TiMnRuAl [F-43m], double counting: fixed, bands: r2scan, kelvin: 600; r2SCAN+DMFT at 600 K with a fixed double counting, paramagnetic; DMFT spectral gap in the paramagnetic state: 0.0 eV; largest long-lived local moment along one axis in paramagnetic DMFT: 1.74 μ_B; largest instantaneous local magnetic moment along one axis from DMFT: 2.43 μ_B
TaSi [Pnma]; r2SCAN; volume per atom: 15 Å³/atom
Nb6Mn6Ge4BAs [P-62m]; r2SCAN; calculated band gap: 0.0 eV
FeAl3O6 [P-6m2]; r2SCAN+rVV10; largest site-resolved magnetic moment: 3.40 μ_B; magnetization: 0.00 T; energy of the lowest non-ferromagnetic order relative to the ferromagnetic state: -504 meV per magnetic atom
YFeScCrN4 [Cmmm]; r2SCAN; volume per atom: 11 Å³/atom
CoNi [Pnma]; PBEsol; calculated band gap: 0.0 eV
ZrFe2Co2Si2 [Pnnm]; r2SCAN; rigidity modulus: 86 GPa; tensile modulus: 222 GPa
GaTi2SiN5 [P-3m1]; r2SCAN; calculated band gap: 0.0 eV